ZrS$_{2}$, selenium on the sulfur site in a sheet, 1 of 24 replaced | hybrid DFT (HSE06) | computed energy of the lowest unoccupied state relative to the highest occupied state: 1.842 eV
trigonal ordered GaTe$_{0.5}$Se$_{0.25}$S$_{0.25}$ in P3m1, trigonal, tin on the gallium site (site 4 of 4), x_Sn = 25% | PBEsol+D3(BJ) | computed energy of the lowest unoccupied state relative to the highest occupied state: 0.000 eV
trigonal Ga$_{2}$AlSb$_{3}$ in P3m1, trigonal, zinc on the gallium site (site 1 of 2), x_Zn = 25% | DFT (PBE) | computed energy of the lowest unoccupied state relative to the highest occupied state: 0.000 eV
trigonal Pb$_{2}$Bi$_{2}$Te$_{5}$ in P$\bar{3}$m1, trigonal | r2SCAN+rVV10 | computed energy of the lowest unoccupied state relative to the highest occupied state: 0.000 eV
Mg₂AsBr in R3m, neutral bromine vacancy (V_Br), 28-atom cell | HSE06+D3(BJ) | computed energy of the lowest unoccupied state relative to the highest occupied state: 0.298 eV | net magnetic moment of the simulation cell (spin only): 0.999 μB | largest on-site spin moment: 0.031 μB
trigonal InGa$_{5}$P$_{6}$ in P3m1, trigonal, neutral indium on the phosphorus site (site 5 of 6), supercell size: 36 atoms | DFT (PBE) | computed energy of the lowest unoccupied state relative to the highest occupied state: 0.000 eV
trigonal In$_{6}$P$_{3}$SbAs$_{2}$ in P31m, trigonal | DFT (PBE) | computed energy of the lowest unoccupied state relative to the highest occupied state: 0.000 eV
trigonal ordered Ge$_{0.375}$Si$_{0.625}$ in P3m1, trigonal, neutral germanium monovacancy (site 1 of 3), supercell size: 32 atoms | vdW-DF-C09 | computed energy of the lowest unoccupied state relative to the highest occupied state: 0.000 eV
monoclinic InGa$_{2}$N$_{3}$ in Cm, monoclinic, neutral gallium monovacancy (site 1 of 4), supercell size: 24 atoms | DFT (PBEsol) | computed energy of the lowest unoccupied state relative to the highest occupied state: 0.000 eV
In6P5Sb in P1, neutral In vacancy (site 2 of 6), 36-atom cell | DFT (PBEsol) | computed energy of the lowest unoccupied state relative to the highest occupied state: 0.000 eV
triclinic BiSbSeTe$_{2}$ in P$\bar{1}$, triclinic, neutral selenium on the bismuth site, supercell size: 30 atoms | PBE+D4 | computed energy of the lowest unoccupied state relative to the highest occupied state: 0.000 eV
WMo3S4Te4 in Pm, Sb substituting for Mo (site 3 of 3), 1 in 6 | rev-vdW-DF2 | computed energy of the lowest unoccupied state relative to the highest occupied state: 0.000 eV
CdMg4O5 in I-4m2, N substituting for O (site 3 of 3), 20% N | PBEsol+D3(BJ) | computed energy of the lowest unoccupied state relative to the highest occupied state: 0.000 eV
ZrSnSe4, neutral Se-on-Sn antisite in a sheet, 36-atom cell | hybrid DFT (HSE06) (remark: doubtful: the step to a band edge, which was taken from another method's bands, may not hold here) | computed energy of the lowest unoccupied state relative to the highest occupied state: 0.284 eV
rock-salt CdS in Fm-3m, neutral Cd vacancy, 32-atom cell | WC | computed energy of the lowest unoccupied state relative to the highest occupied state: 0.000 eV
C, B substituting for C in a sheet, 1 in 32 | DFT (PBEsol) (remark: doubtful: the moment doesn't fit the electron count, so bands are partly filled on this k-mesh) | computed energy of the lowest unoccupied state relative to the highest occupied state: 0.000 eV